Simulation summary

Formula & Space group & Method & Cell volume per atom [Å³/atom] \\
\hline
YCu$_{2}$Al$_{3}$ & P6/mmm & PET-OMat-S (machine-learned potential) & 16.8 \\